DFT results

NaMn6Ti8O24 (Pmmm) was studied in HSE06, where its volume equals 10.4 Å³/atom. Within r2SCAN+rVV10, Cs₂RbAl₂AsSe₃ (#11) is found to have a volume of 32.9 Å³/atom.